First-principles data

compound & system & functional & separation of the aluminum and fluorine atoms between which the reaction forms a bond [Å] & Al–F Mayer BO (bond made in the reaction) \\
\hline
precursor complex in the gas-phase ligand metathesis of Pt(CH₃)₂F₄ with Al(CH₃)₃ giving Pt(CH₃)₃F₃ and Al(CH₃)₂F & in the singlet electronic state & ωB97X-D3(BJ) & 1.95 & 0.36 \\